DFT results

- C2MoSi in P3m1, no. 156, at 12 GPa: DFT (PBEsol) cell volume per atom 11 Å³ per atom
- GaAl2N3 in P3m1, P3m1 order with 17% unlike pairs: rSCAN (remark: doubtful: it includes the strain energy of another functional's geometry) E_form -1.4 eV atom⁻¹